{"formula": "Sb atom adsorbed on the surface of a freestanding 1T-PtS2 monolayer", "xc": "r2SCAN+rVV10", "remark": "such values missed their lab check", "transition level above valence band (+2/+1) [eV]": -0.51, "transition level below conduction band (+2/+1) [eV]": 2.57, "transition level relative to the vacuum level (+2/+1) [eV]": -7.19, "transition level above valence band (+1/0) [eV]": 0.55, "transition level below conduction band (+1/0) [eV]": 1.51, "transition level relative to the vacuum level (+1/0) [eV]": -6.13}
{"formula": "bare Ru(0001) slab", "case": "reaction [C5H14NSi]* + Hf(NMe2)4 → NMe2* + [C5H14NSi]Hf(NMe2)3* (Hf(NMe2)4 = tetrakis(dimethylamido)hafnium) at a full inhibitor layer of (dimethylamino)trimethylsilane (bound by SiMe3(NMe2) → SiC5H14N* + ½ H2; 1.9 per nm²), simulation cell cross-section 1.57 nm²", "xc": "r2SCAN+rVV10", "remark": "not checked against measurements; from a constrained structure, not a true saddle", "transition-state energy (relative to the separated reactants) [eV]": 1.30, "activation barrier (from the adsorbed state) [eV]": 2.00}
{"formula": "gas-phase dissociative electron attachment e⁻ + HfF3(NMe2) → HfF3 + NMe2⁻", "xc": "PBE0-D3(BJ)//ωB97X-D3(BJ)", "remark": "not checked against measurements", "thermochemical threshold energy at 0 K [eV]": 3.58}
{"formula": "rearranged configuration of a-SiO2 with surface OH after HF adsorption at 2.8 molecules/nm²", "case": "removal of one surface atom as SiF4(g), 1.45 nm^2 surface supercell", "xc": "RPBE//r2SCAN+rVV10", "remark": "not checked against measurements; a rebuilt layer, which a real surface needn't reach; an upper bound; one patch of a glass that a learned potential made", "removal energy (at the easiest site found, with any ligands taken from the surface) [eV]": 8.96}
{"formula": "monoclinic hafnium oxide", "sg": "P21/c", "case": "complex formed by H at an interstitial site and Hf-site Sc, total spin moment of 1 μB in the +1 charge state and 0 μB in the 0 charge state", "xc": "HISS", "mass-weighted displacement ΔQ between the charge states (+1/0) [amu^½ Å]": 3.62, "largest displacement of an atom between the charge states (+1/0) [Å]": 0.18}
{"formula": "a-InGaZnO4 (low density, 4.75 g/cc)", "case": "O atom (bonded to 1 In, 1 Ga and 1 Zn at 1.80 to 2.13 Å), sample 3, generated by quenching, no defect introduced", "xc": "r2SCAN with semicore states", "remark": "such values missed their lab check; a learned potential made the glass", "quadrupole coupling C_Q of ¹⁷O [MHz]": 5.78}
{"formula": "SiH3(NiPr2) adsorbed on Mo(110)-(2×1)-O with 0.5 ML O in threefold hollows", "case": "molecularly adsorbed at 0.89 per nm²", "xc": "rev-vdW-DF2", "remark": "at best metastable, as a reacted form is lower in r2SCAN+rVV10", "shortest bond from adsorbate H to surface Mo [Å]": 1.94}
{"formula": "diamond cubic silicon", "case": "In-vacancy complex, charge -1, spin 1, about D3d symmetry, nucleus: Si with 4 Si at 2.36 to 2.38 Å, 3.94 Å from the atom with the most spin, mean of 6 alike", "xc": "PBEsol on HSE06 geometries", "remark": "the isotropic part lacks core polarization", "isotropic ²⁹Si hyperfine coupling a [MHz]": -4.97, "axial ²⁹Si hyperfine coupling b (A∥ = a + 2b) [MHz]": -0.73}
{"formula": "a single Cu adatom on W(110) with Mo in a quarter of its top layer", "xc": "r2SCAN+rVV10", "remark": "not checked against measurements; the added element's arrangement is assumed", "hopping diffusion barrier in the easiest direction [eV]": 0.396}
{"formula": "4H-silicon carbide", "case": "Si-site Ru, 2b site, CN = 4 (C), d_avg = 1.89 Å", "xc": "DFT-r2SCAN", "distance from the Ru atom to its nearest neighbour, C (charge -1) [Å]": 2.02, "displacement of the Ru atom from the lattice site (charge -1) [Å]": 0.03}
{"formula": "clean Si(001)-2×1 with −3.0% in-plane biaxial strain", "case": "reaction As (adatom) + Si (top layer) → As (top layer) + Si (adatom) (incorporation of an adatom), periodic surface cell, 2.22 nm²", "xc": "HSE06-D3(BJ)//r2SCAN+rVV10", "remark": "not checked against measurements", "incorporation energy (negative if favourable) [eV]": -0.45}
{"formula": "amorphous SiBCN with 8 at.% H (Si28B24N54C8H10 model)", "case": "one N2 molecule", "xc": "transition-state theory on rev-vdW-DF2 on r2SCAN+rVV10 geometries", "remark": "not checked against measurements; the glass is a bond-switching model; for the intact gas, which may also react with the glass; uncertain by an order of magnitude or more; a real film may be far more permeable; in some cells what the saddle joins is unconfirmed, or the top is approximate, as no saddle converged, or counted from a lower form of the glass", "log10 of the permeability in mol/(m s Pa) (dilute gas, 25 °C, median over 5 cells)": -39.9, "log10 of the permeability in mol/(m s Pa) (dilute gas, 200 °C, median over 5 cells)": -30.8, "log10 of the permeability in mol/(m s Pa) (dilute gas, 400 °C, median over 5 cells)": -26.2}
{"formula": "gas-phase dissociative ionization e⁻ + TeCl(OMe) → Te(OMe)⁺ + Cl + 2 e⁻", "xc": "r2SCAN-D4//ωB97X-D3(BJ)", "remark": "not checked against measurements", "thermochemical threshold energy at 0 K [eV]": 11.00}
{"formula": "CHClBr + Br⁺ + 2e⁻ channel in the electron ionization of gas-phase CHClBr2", "xc": "PBE0-D3(BJ)//ωB97X-D3(BJ)", "thermochemical threshold energy at 0 K [eV]": 14.20}
{"formula": "Si-Ge bond breaking by OH⁻(aq) in SiGe modeled as a SiH2(GeH3)-GeH3 cluster", "case": "associative attack at 1 molar etchant, with 3 more water molecules included explicitly", "xc": "r2SCAN-D4/SMD//B3LYP-D4", "remark": "this method missed its lab check; the change with temperature is unreliable; ωB97M-V's barriers for Ge and SiGe are far above those from measured etch rates", "log10 of the Eyring rate per bond in s⁻¹ (80 °C, 1 mol/L of etchant)": 3.7}
{"formula": "gaseous Ir(NH2)2", "case": "name: diamidoiridium", "xc": "B2GP-PLYP-D3(BJ)//ωB97X-D3(BJ)", "remark": "not checked against measurements", "vertical ionization energy [eV]": 8.10, "vertical electron affinity [eV]": 1.15}
{"formula": "Al(111) (clean surface)", "case": "surface Al atom (bonded to 8 Al, and to Si of the adsorbate; level with the adsorbate-free surface's top heavy atom) beside the adsorbed product of the step SiMe3* → SiMe2* + Me* (earlier: SiMe3(NMe2) dissociates at its bond to NMe2), surface coverage 0.91 nm⁻²", "xc": "RPBE ΔSCF on r2SCAN+rVV10 geometries", "remark": "its lab check passed, but had no case like this; the product may have lower forms", "core-level Al 2p3/2 binding energy (from the Fermi level, calibrated to one measured line) [eV]": 72.68, "core-level Al 2p3/2 binding-energy shift (relative to the substrate's own line) [eV]": 0.03}
{"formula": "aqueous cleavage of the Si-O bond of Si(OH)F2-OSiH3 (a cluster model of SiO2) by water (helped by acetic acid)", "case": "associative attack at 1 molar etchant, with 3 more water molecules included explicitly", "xc": "PBE0-D3(BJ)/SMD//B3LYP-D4", "remark": "this method missed its lab check; the change with temperature is unreliable", "log10 of the Eyring rate per bond in s⁻¹ (80 °C, 1 mol/L of etchant)": 5.3}
{"formula": "C54-titanium disilicide", "case": "complex formed by a missing Ti atom and Ti-site Zn, at the global minimum of its migration energy profile", "xc": "RPBE", "remark": "not checked against measurements", "relaxation volume [Å³]": -1.4}
{"formula": "SiO2/Si(001) interface (model 4)", "case": "Si dangling bond (backed by three Si, a centre of the Pb family) near the interface, 1.3 Å into the Si from interface 1, total charge 0, reaction: Si• + H2 → Si-H + H", "xc": "HISS + transition-state theory with a kT/h prefactor", "remark": "one path at one site in one model; the released atom ends up bonded, not free; the same calculation in HSE06 missed its lab check", "log10 of the zero-point-corrected forward rate per second (at 125 °C)": 4.9, "log10 of the zero-point-corrected forward rate per second (at 400 °C)": 8.4, "log10 of the zero-point-corrected reverse rate per second (at 125 °C)": 7.8, "log10 of the zero-point-corrected reverse rate per second (at 400 °C)": 10.1}
{"formula": "SiH2Cl2 + AlI3 → SiH2ClI + AlClI2 (gas-phase ligand exchange)", "xc": "r2SCAN-D4//ωB97X-D3(BJ)", "remark": "not checked against measurements", "reaction enthalpy at 298 K [kJ/mol]": 5.6}
{"formula": "gas-phase dissociation TaCl3(OtBu) → TaCl3 + OtBu", "xc": "PBE0-D3(BJ)//ωB97X-D3(BJ)", "remark": "not checked against measurements; a ground state's spin is unsure", "bond dissociation energy at 0 K [eV]": 4.65}
{"formula": "perovskite-type BaTiO3", "case": "(001) film at +2% biaxial strain, space group Amm2", "xc": "HSE06 on r2SCAN+rVV10 geometries", "remark": "not checked against measurements", "calculated band gap [eV]": 3.85}
{"formula": "CoSi2", "case": "(221) surface, fluorite structure, unreconstructed, terrace ending in a whole Si-Co-Si layer, vicinal to (111), third lowest-energy edge termination in PBEsol at midway chemical potentials, whose least coordinated atom is Co with 4 neighbours, with 1 fewer Si atom per period than the crystal and its terraces would have", "xc": "LDA on rescaled PBEsol geometries", "remark": "not checked against measurements", "surface energy (chemical potentials midway between the pure elements' limits) [J/m²]": 2.40}
{"formula": "GaN", "sg": "P63mc", "case": "N vacancy at the threading edge (a-type) dislocation, Burgers vector 1/3⟨11-20⟩, line along [0001], glide plane (1-100), core structure: 5/7 ring, one defect per 10.4 Å of line", "xc": "DFT-r2SCAN", "remark": "not checked against measurements", "transition level above the bulk valence band (+1/0, at the core) [eV]": 1.32, "transition level above the bulk valence band (0/-1, at the core) [eV]": 1.54}
{"formula": "aqueous conversion of [Hf(C3H2O4)(H2O)6]²⁺ (square antiprismatic, singlet, ligand bound by 2 carboxyl O) to [Hf(C3H3O4)(OH)(H2O)5]²⁺ (dodecahedral, singlet, ligand bound by 2 carboxyl O, protonated at carboxyl O)", "case": "balanced by liquid water; ligand, in any protonation state: malonate", "xc": "LC-ωPBE-D3(BJ)/SMD//B3LYP-D4 with no outer waters", "remark": "not checked against measurements", "standard Gibbs energy change at 25 °C [kJ/mol]": 11.8}
{"formula": "Ir_W in a-W4N", "case": "averaged over the different sites", "xc": "PBEsol on r2SCAN geometries", "remark": "not checked against measurements; a learned potential made the glass; sites were chosen for an easy hop of the host's atom", "binding energy to a neighbouring W vacancy (positive if they attract) [eV]": 0.08, "activation energy of the vacancy hop relative to W's own (barrier difference less binding) [eV]": 0.06}
{"formula": "rutile TiO2", "sg": "P42/mnm", "case": "Bi on Ti's site", "xc": "r2SCAN with HSE06 band edges", "remark": "this method missed its lab check on levels", "zero phonon line (electron capture at charge 0) [eV]": 1.78, "relaxation energy (electron capture at charge 0) [eV]": 0.79, "mean phonon energy (electron capture at charge 0) [meV]": 71, "lower bound on the Huang Rhys factor (electron capture at charge 0)": 11.2, "classical barrier to nonradiative capture (electron capture at charge 0) [eV]": 0.31, "emission width at 300 K (electron capture at charge 0) [eV]": 0.59}
{"formula": "4H-SiC slab with SiO2-covered polar surfaces", "case": "added N atom (bonded to 3 C at 1.54 to 1.58 Å; 3.2 Å into the 4H-SiC from the interface at the Si face (0001) of 4H-SiC) at a C vacancy with 3 N in place of 3 Si beside it (charge +2; spin moment 1 μB; 3.7 Å into the 4H-SiC from the interface at the Si face (0001) of 4H-SiC) in a stack", "xc": "r2SCAN ΔSCF on HSE06 geometries", "remark": "atoms' shifts narrowly missed their lab check; one small model of the interface; the mean of any spin-split line; includes a wider rearrangement of the stack; atoms move off their sites", "core-level N 1s binding energy (from the valence band maximum of 4H-SiC, calibrated to one measured line) [eV]": 398.63}
{"formula": "bilayer of α-In2Se3 (fourfold side down) on α-In2Se3 (fourfold side up) in AcBbA AbBcA stacking", "case": "layers pressed together at 0.5 GPa, registry given from bottom to top, anions as capital letters", "xc": "DFT (LDA)", "remark": "not checked against measurements; a layer's own planes slip at some shifts, so it may keep its form only by symmetry", "energy (enthalpy) relative to AcBbA BcCaB stacking [meV per unit cell]": 120.63, "interlayer spacing between the facing atomic planes [Å]": 3.631}
{"formula": "amorphous Al2O3 with 7.2 OH/nm²", "case": "reaction O-H* + Mo(PhEt)2 → O-Mo(PhEt)(PhEt·H)* (Mo(PhEt)2 = bis(ethylbenzene)molybdenum) at a full inhibitor layer of bis(dimethylamino)dimethylsilane (bound by SiMe2(NMe2)2 + H* → SiC4H12N* + C2H7N; 1.8 per nm²), less one molecule per cell,, 1.11 nm² periodic slab, gas held at 10 Pa", "xc": "transition-state theory on HSE06-D3(BJ)//r2SCAN+rVV10", "remark": "not checked against measurements; an unconfirmed saddle; one patch of a glass that a learned potential made; the slab has a lower form; with estimated vibrations", "log10 of the reverse rate constant in s⁻¹ (250 °C)": 9.7}
{"formula": "wurtzite GaN with Zn on 16.7% of the cation sites and Hf on 16.7% of the cation sites", "case": "stress-free, one quasi-random Ga32Zn8Hf8N48 cell, single domain", "xc": "DFT-r2SCAN", "remark": "not checked against measurements", "piezoelectric constant e33 [C/m²]": 1.47, "piezoelectric constant e31 [C/m²]": -0.48, "piezoelectric constant e15 [C/m²]": -0.25, "piezoelectric constant e31,f of a clamped film [C/m²]": -1.08}